Simulation summary

Task: estimate the RPBE result for boron arsenide (#216) (stretched along [211], otherwise unconstrained) (remark: not checked against measurements).
Answer: nominal tensile strain at the stress maximum 15 %

Task: estimate the PBEsol result for silica (#136) (rutile type, tensile loading in the [001] direction, transverse and shear stresses relaxed) (remark: not checked against measurements; in r2SCAN an instability sets in before the peak).
Answer: nominal tensile strain at the stress maximum 25 %

Task: estimate the RPBE result for lanthana (#164) (A-type, tensile loading along [2-1-10], other stresses relaxed) (remark: not checked against measurements; in r2SCAN an instability sets in before the peak).
Answer: nominal tensile strain at the stress maximum 30 %

Q: What does PBEsol give for disilicon dinitride oxide (#36) (sinoite structure, axes c < b < a, uniaxial tension along [001], other stresses relaxed) (remark: not checked against measurements)?
A: The nominal tensile strain at the stress maximum is 21 %.

Q: What does RPBE give for tungsten disilicide (#139) (C11b structure, uniaxial tension along [111], all other stress components relaxed) (remark: not checked against measurements; in r2SCAN an instability sets in before the peak)?
A: The nominal tensile strain at the stress maximum is 17.5 %.

Q: What does RPBE give for silver (#225) (stretched along [211], otherwise unconstrained) (remark: not checked against measurements; in r2SCAN an instability sets in before the peak)?
A: The nominal tensile strain at the stress maximum is 17.5 %.

Task: estimate the RPBE result for KTaO3 (Pm-3m) (cubic perovskite structure, in tension along [100], other stresses relaxed) (remark: not checked against measurements; in r2SCAN an instability sets in before the peak).
Answer: nominal tensile strain at the stress maximum 22.5 %

Q: What does PBEsol give for vanadium aluminum carbide (#194) (MAX phase, tensile loading along [2-1-10] under uniaxial-stress conditions) (remark: not checked against measurements; in r2SCAN an instability sets in before the peak)?
A: The nominal tensile strain at the stress maximum is 22.5 %.

Q: What does PBEsol give for tin (#141) (β-Sn structure, uniaxial tension along [100], other stress components relaxed) (remark: not checked against measurements; so low a stress is rough, and there may be a later peak; the functionals may not fail in the same way; the crystal gives way abruptly)?
A: The nominal tensile strain at the stress maximum is 2.5 %.

Q: What does PBEsol give for pentatitanium trisilicide (#193) (Mn5Si3-type crystal, [0001] tensile test, cell otherwise free to relax) (remark: not checked against measurements; in r2SCAN an instability sets in before the peak)?
A: The nominal tensile strain at the stress maximum is 22.5 %.

Task: estimate the PBEsol result for indium nitride (#186) (B4 structure, tensile axis ∥ [0001], uniaxial stress state) (remark: not checked against measurements).
Answer: nominal tensile strain at the stress maximum 16.5 %

Q: What does PBEsol give for RuO2 (P42/mnm) (rutile-type structure, in tension along [110], other stresses relaxed) (remark: not checked against measurements; in r2SCAN an instability sets in before the peak)?
A: The nominal tensile strain at the stress maximum is 6.9 %.